Computed values

YSc$_5$Ga$_6$O$_{18}$ in P3, #143; HSE; alloy formation enthalpy from the P63cm parent compounds YGaO$_3$ and ScGaO$_3$ 2.529 meV atom⁻¹